Simulation summary

NbNi2Zn (#225) by Meep, on r2SCAN → wire-grid extinction ratio at 365 nm 42.8 dB, wire-grid transmittance at 365 nm 63 %
Rb2Hg3Se2S2 (#60) by r2SCAN → bulk modulus 23 GPa
CuFeSe2 (P-42m) by r2SCAN → computed band gap 0.58 eV
LuCl (#187) by r2SCAN → volume 21.2 Å³/atom
Ba4Pd (#139) by r2SCAN+rVV10 → density 4.10 g/cm³, energy above competing phases 8 meV/atom, cohesive energy 2.92 eV/atom, states at Fermi level 0.62 per eV per atom
Cs2RbAsTe3 (#15) by r2SCAN+rVV10 → shear modulus 7 GPa, Young's modulus 18 GPa
CaGd2ThAs4 (#10), (111) slab by r2SCAN+rVV10 → work function 4.08 eV
Mn4Ni3As4 (P-43m) by r2SCAN → shear modulus 48 GPa, Young's modulus 125 GPa
half-Heusler TiCoSb (F-43m), carriers: holes by PBEsol, with the gap widened to HSE06's → electronic permittivity with the gap widened to HSE06's 18.3, static permittivity with the gap widened to HSE06's 30.1
La2NdGa3Al2O12 (#142), (100) slab by r2SCAN (remark: may be polar) → surface energy 1.50 J/m2
GaSe (Pnnm) by vdW-DF-cx → density 5.51 g/cm³, energy above competing phases 80 meV/atom; vs experimental value: GaSe (phase not stated): density = 5.03 g/cm³ (298 K)
NiHfO3 (#148) by r2SCAN+U → volume 11.3 Å³/atom